{"compound": "tetragonal Hf5TiFe4Ni2", "space_group": "No. 139", "method": "AM05", "remark": "doubtful: it includes the strain energy of another functional's geometry", "ΔHf [eV per atom]": -0.35}
{"compound": "triclinic ScAsSSe3", "space_group": "No. 1", "method": "GW (G0W0@r2SCAN)", "computed band gap [eV]": 1.46}
{"compound": "monoclinic NbWRuC3", "space_group": "No. 8", "method": "r2SCAN+SOC", "mean atomic volume [Å³ per atom]": 10.5}
{"compound": "Zr2TaSiC4", "space_group": "P3m1", "system": "+3% biaxial strain in the (11-20) plane", "method": "MACE-MPA-0 (machine-learned potential)", "min. optical phonon freq. at Γ (imag. as negative) [cm⁻¹]": 58.17}